SiOCH, modeled as methylated amorphous SiO2 with 2.8 Si-CH3 and 1.4 OH per nm², HfCl4 adsorbed on a full inhibitor layer of butylphosphonic acid (bound by BuPO3H2 + OH* → PC4H10O3* + H2O; 0.7 per nm²), 1.45 nm² cell; transition-state theory on ωB97M-V//r2SCAN+rVV10 (remark: not checked against measurements; one patch of a glass that a learned potential made; the slab may have a lower form; with estimated vibrations); Arrhenius E_a for molecular desorption at 250 °C: 1.79 eV; common logarithm of k_des in s⁻¹ for the molecularly adsorbed species leaving intact at 150 °C: -3.8; common logarithm of k_des in s⁻¹ for the molecularly adsorbed species leaving intact at 250 °C: 0.2; common logarithm of k_des in s⁻¹ for the molecularly adsorbed species leaving intact at 350 °C: 3.0